{"formula": "Nb4ScTe8", "sg": "P63/mmc", "xc": "r2SCAN+rVV10", "plasma frequency [eV]": 1.64, "rms Fermi velocity [×10⁵ m/s]": 2.57, "resistivity times mean free path [×10⁻¹⁶ Ω m²]": 50.8, "lowest plasma frequency [eV]": 1.27, "highest plasma frequency [eV]": 1.79, "resistivity times mean free path along best axis [×10⁻¹⁶ Ω m²]": 41.4}